r²SCAN gives the (10-11) Ti5Si3B surface (space group P63/mcm) (terminated by TiSi over TiSi and TiSi and, on the other side, terminated by Ti2B over TiSi) a mean surface energy of 2.44 J/m² and a mean tensile surface stress averaged over directions of 1.3 N/m.